DFT results

Within rev-vdW-DF2, ZrTaSTe3 (space group P3m1) is found to have a volume per atom of 26.4 Å^3/atom.

Within EAM (force field), monoclinic AgAuCu₄ (space group C2/m) (m/n superlattice, m = 2, n = 2) is found to have a volume per atom of 13.9 Å^3/atom.

hexagonal Rb₂Zn₂AsP (space group P6̄m2) (m/n superlattice, m = 1, n = 1) was studied in PET-MAD-S 1.6+D3(BJ) (machine-learned potential), where its volume per atom equals 26.5 Å^3/atom.

rhombohedral Pb₂CdHgS₃Se (space group R3m) (m/n superlattice, m = 2, n = 2) was studied in PBEsol, where its volume per atom equals 23.4 Å^3/atom.

Within PET-OMat-S (machine-learned potential), tetragonal La₂PdPtGa₂N₂ (space group P4̄m2) (m/n superlattice, m = 1, n = 1) is found to have a volume per atom of 17.9 Å^3/atom.

Within MACE-MPA-0 (machine-learned potential), SrCoPdGa (space group Pmm2) (1 + 1 superlattice) is found to have a volume per atom of 21.6 Å^3/atom.

rhombohedral NaLiTa₂O₆ (space group R3) (m/n superlattice, m = 1, n = 1) was studied in SCAN, where its volume per atom equals 11.2 Å^3/atom.

Within r2SCAN, full-Heusler Sr₂AuBi is found to have a volume per atom of 31.6 Å^3/atom.

orthorhombic KNaNb₂O₆ (space group Pmma) (m/n superlattice, m = 2, n = 2) was studied in PBEsol, where its volume per atom equals 12.5 Å^3/atom.

Within optB88-vdW, KNaCu2Te2 (space group P-3m1) is found to have a volume per atom of 25.9 Å^3/atom.

Within r2SCAN, tetragonal YSiGe (space group I4̄m2) (m/n superlattice, m = 1, n = 1) is found to have a volume per atom of 20.4 Å^3/atom.

Within HSE06, cubic Mo₃Mg (space group Pm3̄n) is found to have a volume per atom of 15.5 Å^3/atom.